Calculated properties

Zn4TeSeCl4 (C2/m)
functional: PBEsol+D3(BJ)
remark: doubtful: it includes the strain energy of another functional's geometry
energy of mixing from Zn2SeCl2 and Zn2TeCl2 in the P-3m1 structure: 12.12 meV/atom